First-principles data

We ran DFT-r2SCAN on Mg5Pt4In in P4/mmm and found that its resistivity times mean free path along worst axis is 14.2 ×10⁻¹⁶ Ω m².

We ran DFT-r2SCAN on YScZn6 in P4/mmm and found that its elastic constant (C11) is 141 GPa, its elastic constant (C12) is 44.0 GPa, its elastic constant (C13) is 65.0 GPa, its elastic constant (C33) is 123 GPa, its elastic constant (C44) is 46.1 GPa and its elastic constant (C66) is 26.5 GPa.

We ran DFT-r2SCAN on Rh6Sn3B2Bi2 in P-62m and found that its interband ε2 (3 eV) is 15 and its interband ε2 (5 eV) is 9.7.

When ordered AuIn0.5Ga0.5Se2 in I-4 is calculated with DFT-HSE06, the computed band gap with spin-orbit coupling is 0.00 eV.

When FePt4CuGa2 in P4/mmm is calculated with DFT-r2SCAN, the volume is 14.2 Å³/atom.

When BaSrSiO4 in P2_12_12_1 is calculated with DFT-r2SCAN, the gap slope with pressure is 80.0 meV/GPa, the computed gap slope with log volume is -6.95 eV, the computed least direct gap slope with log volume is -6.95 eV and the hydrostatic bulk modulus is 86.9 GPa.

When Ta3VGe2C2 in P3m1 is calculated with DFT-r2SCAN, the interband ε2 (0.5 eV) is 42, the interband ε2 (0.75 eV) is 50, the interband ε2 (1 eV) is 42, the interband ε2 (1.25 eV) is 41, the interband ε2 (1.5 eV) is 29 and the interband ε2 (2 eV) is 17.

We ran r2SCAN+U+rVV10 on LiAgMn2Br6 in R3 and found that its nearest neighbours (Mn–Br) is 2.66 Å, its nearest neighbours (Li–Br) is 2.67 Å and its nearest neighbours (Ag–Br) is 2.73 Å.